DFT results

SrBiAsO₆ (space group P312, no. 149) | hybrid DFT (HSE06) | wavenumber of the lowest-lying optical phonon at the Brillouin zone centre (negative if imaginary): 119.3 cm⁻¹
Ag₂Cu₂TiTe₄ (space group I-42m, no. 121), (001) in-plane biaxial strain of -0.75% | DFT (r2SCAN) (remark: without LO-TO splitting) | highest optical phonon frequency at Γ: 276 cm⁻¹
La₃In₂Ga (space group P-3m1, no. 164) | hybrid DFT (HSE06) | wavenumber of the lowest-lying optical phonon at the Brillouin zone centre (negative if imaginary): 62.22 cm⁻¹
V₂NbMoC₃ (space group R3m, no. 160) | DFT (r2SCAN) | electrical resistivity at 300 K: 59.1 uOhm cm